rev-vdW-DF2 gives the surface reaction cyclo[C(CH2CH)CH(O)CHCHCHCH](ads) → cyclo[C(CHCH)CH(O)CHCHCHCH](ads) + H(ads) on Ru(10-11) a C-H bond length in the transition state (breaking bond) of 1.50 Å, a transition-state imaginary-mode wavenumber with immobile slab atoms, sign dropped of 751 cm^-1, a net Bader charge of the adsorbate at the transition state of -1.27 e and a ZPVE correction to the forward barrier height of -0.14 eV.